Simulation summary

Within LDA, Ca4TeSe3 (Pm-3m) is found to have a K0 of 53 GPa.

Within LAK, the (11-20) face of YSeH (P-6m2) (thickness t = 9.5 Å) (remark: doubtful: it includes the strain energy of another functional's geometry) is found to have a surface energy γ of 1.1 J/m2.